First-principles data

compound  symmetry  system  theory  remark  result
clean, fully strained Si₀.₅Ge₀.₅(001)-2×1, lattice-matched in plane to Si (strain −2.0%)  -  reaction SiH2Cl2(g) → SiHCl2* + H* (dissociative adsorption) at the two atoms of one dimer (bare Si and bare Si), surface supercell of 2.36 nm²  transition-state theory on r2SCAN+rVV10  this method missed its lab check on barriers; one random arrangement of the alloy  common logarithm of the rate constant in s⁻¹ for the adsorbed reactant to cross the barrier at 800 °C 10.6; common logarithm of the rate constant in s⁻¹ for the adsorbed reactant to cross the barrier at 1000 °C 10.8
CW  #187  neutral vacancy on the W sublattice  PBEsol on r2SCAN geometries  not checked against measurements  formation energy referenced to bulk W 6.75 eV